Simulation summary

HISS run on Na3LaCl6 (#148), (11-20)-oriented surface, 7.0 Å film finished: calculated band gap = 6.9 eV
r²SCAN+SOC run on Ca2PtSi (#160) finished: density of states within about 0.4 eV of the Fermi level = 0.616 states/eV per atom
DFT-r2SCAN run on Sn2AsTe (#160) finished: density of states within about 0.2 eV of the Fermi level = 0.497 states/eV per atom, mean Fermi velocity = 5.925 10⁵ m/s
DFT-PBEsol run on SnGeTe2S2 (#5) finished: mean electron mass = 0.28 electron masses
HISS run on Ti4MnCu (#123), hafnium replacing titanium (HfTi) (13-fold site), 1 in 16 finished: density of states within about 0.4 eV of the Fermi level = 0.688 states/eV per atom
DFT-PBEsol run on CaInVF6 (#149), neutral fluorine-site vacancy (v_F), 27-atom cell finished: net spin moment of the cell = 7 μB, largest spin moment on one atom = 1.893 μB
r²SCAN+SOC run on Ti4TaNb3C8 (#12), neutral antisite niobium on the titanium sublattice (NbTi) (site 2 of 2), 48-atom cell finished: density of states within about 0.4 eV of the Fermi level = 0.301 states/eV per atom
DFT-PBEsol run on Nb4VC5 (#12), boron replacing carbon (B_C) (next to 4 Nb and 2 V), 1 in 15 finished: substitution energy = 0.0 eV
DFT-PBEsol run on FrCuO (#63) finished: volume = 26 Å³ per atom
DFT-HSE06 run on Mg2Ni3As (#194) (remark: doubtful: it includes the strain energy of another functional's geometry) finished: energy of formation = -0.4 eV per atom
MS-PBEl run on ScZr6N8 (Fm-3m), neutral N vacancy (6-fold site), 30-atom cell, from the pure elements (remark: doubtful: it includes the strain energy of another functional's geometry) finished: defect formation energy = 3.7 eV
optB88-vdW run on TiIrGe (#187), (11-20)-oriented surface, 8.5 Å film finished: work function = 4.4 eV
MACE-MPA-0 (machine-learned potential) run on Ba5Ag3 (#69), neutral interstitial barium (Ba_i), 32-atom cell, Ba-rich finished: defect formation energy = 1.8 eV
DFT-PBEsol run on Fe5PtPd2Ni2 (#99) finished: density of states within about 0.4 eV of the Fermi level = 0.808 states/eV per atom, spin polarisation near the Fermi level = -49.60 %, largest spin moment on one atom = 2.908 μB
DFT-HSE06 run on ZnGeN2 (R3m), (11-20) surface, 6.4 Å film finished: electron affinity = 4.5 eV
DFT (LDA) run on BaNb7O9 (#123) finished: density of states within about 0.4 eV of the Fermi level = 0.286 states/eV per atom
DFT-PBEsol run on AgCu4Al3 (#51), lead replacing silver (PbAg), 1 in 4 (remark: doubtful) finished: substitution energy = 1.8 eV
DFT-r2SCAN run on MgCdSSe (#8) finished: energy of formation = -1.2 eV per atom
MS0 run on beta-LiPb, neutral antisite lead on the lithium sublattice (PbLi), 32-atom cell finished: density of states within about 0.4 eV of the Fermi level = 0.328 states/eV per atom
DFT-r2SCAN run on Al4GaP3As2 (#8), (010)-oriented surface, 5.9 Å film finished: electron affinity = 5.0 eV
r²SCAN+rVV10 run on Zr2CoGa (#11) finished: volume = 18 Å³ per atom
DFT-HSE06 run on Na3Sr3Sb2Bi (#189), (10-10)-oriented surface, 7.1 Å film finished: electron affinity = 2.6 eV
BEEF-vdW run on NiBF5 (#15), sulfur replacing fluorine (SF) (site 1 of 3), 1 in 20 (remark: not the ground state) finished: net spin moment of the cell = 9.001 μB, largest spin moment on one atom = 1.748 μB
DFT-HSE06 run on NbMoSe3Te (#164), antimony replacing tellurium (SbTe), 1 in 6 finished: density of states within about 0.4 eV of the Fermi level = 0.344 states/eV per atom
DFT-PBEsol run on LaSc2Zn (P4/mmm) finished: density of states within about 0.4 eV of the Fermi level = 1.200 states/eV per atom
MGGAC run on ScAuIn (#187) finished: density of states within about 0.2 eV of the Fermi level = 0.719 states/eV per atom, mean Fermi velocity = 4.431 10⁵ m/s
PET-OMAD-S (machine-learned potential) run on Ba2Pt6SnGe (#12), neutral antisite germanium on the platinum sublattice (GePt) (site 2 of 2), 30-atom cell, from the pure elements finished: defect formation energy = 0.4 eV
DFT-r2SCAN run on Ca2LaRh (#63), (110)-oriented surface, 3.7 Å film finished: surface energy = 0.7 J/m²
DFT-PBEsol run on MoRu2, (0001) slab, about 13 Å thick finished: density of states within about 0.2 eV of the Fermi level = 0.990 states/eV per atom
AM05 run on Cs2AsPS6 (#44) (remark: doubtful: it includes the strain energy of another functional's geometry) finished: energy of mixing from CsPS3 and CsAsS3 in the Immm structure = 0.843 meV/atom
DFT-PBEsol run on Ga2AlP2As (Pmm2), neutral Al vacancy (next to 2 As and 2 P), 24-atom cell finished: calculated widest gap near the Fermi level = 0.932 eV, calculated gap between filled and empty levels = 0.000 eV
MVS run on Rh2AsBi (#14) finished: density of states within about 0.4 eV of the Fermi level = 0.518 states/eV per atom